DFT results

polar orthorhombic (Pca21) Hf0.5Zr0.5O2 with Al on 6.25% of the cation sites and compensating vacancies on 1.56% of the O sites, stress-free, one quasi-random Hf15Zr15Al2O63 cell, uniform polarization reversal through the tetragonal structure by r²SCAN (remark: not checked against measurements; the tetragonal structure is distorted) -> ferroelectric switching energy barrier 45.8 meV per formula unit, energy of the polarization-reversed state with respect to the starting state, for a fixed dopant arrangement 35.7 meV per formula unit, half of the polarisation reversal 2P_s along the c-axis 40.6 μC cm⁻²
wurtzite GaN with Lu on 16.7% of the cation sites, (0001) film at -3% biaxial strain, one quasi-random Ga40Lu8N48 cell, uniform polarization reversal through the layered hexagonal structure by r²SCAN+rVV10 (remark: not checked against measurements) -> ferroelectric switching energy barrier 578.9 meV per formula unit, energy of the polarization-reversed state with respect to the starting state, for a fixed dopant arrangement 2.6 meV per formula unit, half of the polarisation reversal 2P_s along the c-axis 136.9 μC cm⁻²